Simulation summary

At the WC level, ordered Rb$_{2}$Cd$_{0.5}$Zn$_{0.5}$Sn (C2/m, monoclinic) shows a calculated energy gap of 0.28 eV. At the DFT-PBEsol level, AgCuInGaSe$_{4}$ (I-4, tetragonal) (biaxial ε$_{∥}$ = +2%, (100) plane) shows an atomic volume of 24.6 A^3/atom. At the HSE06+D3(BJ) level, HfO$_{3}$ (Cmcm, orthorhombic) (biaxial ε$_{∥}$ = -0.5%, (010) plane) shows a calculated energy gap of 5.19 eV. At the r2SCAN+rVV10 level, GeTe$_{2}$ (P6$_{3}$mc, hexagonal) shows a mass density of 6.650 g cm⁻³, a mean nearest-neighbour (NN) spacing of 2.860 Å, a unit cell dimension a of 4.051 Å, a unit-cell edge length c of 11.52 Å and a mean distance d$_{avg}$ of the 6 nearest atoms from the Ge site of 2.870 Å.